Task: estimate the r2SCAN meta-GGA result for orthorhombic SrMg2Ga in #63.
Answer: reflectance (λ = 450 nm) 69 %, reflectance (λ = 550 nm) 67 %, reflectance (λ = 633 nm) 64 % and reflectance (λ = 650 nm) 63 %